Simulation summary

crystal, space group, functional, remark, energy relative to the composition-weighted average of V₂CrCo and Nb₂CrCo in their P4/mmm forms [meV/atom]
Co₂Cr₂V₃Nb, I4mm, r2SCAN, doubtful: the reference from which the result counts may be unsound, 0.611